orthorhombic BaSrHfZrO6 (Pmmm), -0.5% strain applied along the [001] axis
functional: r2SCAN
electron effective mass m*: 0.51 m_0

trigonal AlGa3N4 (P3m1), -2.25% strain applied along the [11-20] axis
functional: AM05
electron effective mass m*: 0.20 m_0

trigonal Tl4V2O7 (P-3m1), +2% strain applied along the [1-100] axis
functional: PW91
remark: doubtful
electron effective mass m*: 1.27 m_0

LiYTe2 (R3m)
functional: PBE
electron effective mass m*: 2.28 m_0

rhombohedral BiAlO3 (R3m), at 7.5 gigapascals
functional: PBEsol
electron effective mass m*: 0.27 m_0

monoclinic Cs2FeGaS4 (C2), (001) biaxial strain, ε = -3%
functional: WC
remark: doubtful
electron effective mass m*: 3.52 m_0

alpha-cristobalite SiO2 (P41212), (110) biaxial strain, ε = +2%
functional: LDA
electron effective mass m*: 0.55 m_0
expt.: SiO2 (amorphous): electron mass 0.5 m_e (film, tunnelling effective mass, thermally grown thin oxide, Fowler-Nordheim tunnelling)

orthorhombic Ga3PAsSb (Imm2), +1.2% strain applied along the [001] axis
functional: PBE+D3
electron effective mass m*: 0.04 m_0

orthorhombic Sn2ZrTiO6 (Pmm2), +1% strain applied along the [001] axis
functional: optB88-vdW
remark: doubtful
electron effective mass m*: 1.38 m_0

Sb2Te3, sheet
functional: r2SCAN
electron effective mass m*: 0.11 m_0

beta-K2CO3 (C2/c)
functional: PBE
electron effective mass m*: 0.60 m_0

trigonal YScInN3 (P-3m1), (0001) biaxial strain, ε = +2%
functional: PBE
electron effective mass m*: 0.33 m_0

Ca2ZnMoO6 (I4/m)
functional: r2SCAN
electron effective mass m*: 2.08 m_0

orthorhombic ZrTiO4 (Pmn21), (001) biaxial strain, ε = +1%
functional: PBEsol
electron effective mass m*: 0.92 m_0

hexagonal WS2 (P63/mmc), +3.6% biaxial strain in (0001), no Poisson relaxation
functional: PBE
electron effective mass m*: 0.41 m_0

monoclinic HgZn5Se6 (Pm), (001) biaxial strain, ε = -1%
functional: r2SCAN
electron effective mass m*: 0.10 m_0

tetragonal ZnSnO2 (P4mm), at the lattice parameters of CdSnO2
functional: PBE+D3
electron effective mass m*: 0.43 m_0

orthorhombic ZnSiN2, (001) biaxial strain, ε = -0.5%
functional: TPSS
electron effective mass m*: 0.35 m_0

defect chalcopyrite ZnGa2Se4 (I-4), (001) biaxial strain, ε = +2%
functional: GLLB-SC
electron effective mass m*: 0.16 m_0

orthorhombic YNbO4 (Cmmm)
functional: PBEsol+U
electron effective mass m*: 0.87 m_0

Zr2N2S (P63/mmc), +1.5% shear strain between [1-100] and [11-20]
functional: LDA
electron effective mass m*: 0.42 m_0

tetragonal ScInN2 (P4/mmm)
functional: r2SCAN
electron effective mass m*: 0.13 m_0

Si3GeSn2 (Imm2)
functional: MS2
electron effective mass m*: 0.20 m_0

ScAlN2 (P4/mmm), +1.6% biaxial strain in the (110) plane
functional: r2SCAN
electron effective mass m*: 0.28 m_0